## CdAg₂SnTe₄ (I-42m, #121)
MACE-MPA-0 (machine-learned potential) results
Hill-averaged shear modulus G_H: 10.30 GPa
VRH-averaged elastic modulus E: 28.02 GPa
elastic tensor component C11: 41.16 GPa
elastic tensor component C12: 30.34 GPa
elastic tensor component C13: 29.04 GPa
elastic tensor component C33: 40.85 GPa

## ordered YSc₀.₅In₀.₅N₂ (Pmm2, #25), -3.6% axial strain in the [001] direction
r2SCAN results
average volume per atom: 13.1 Å3/atom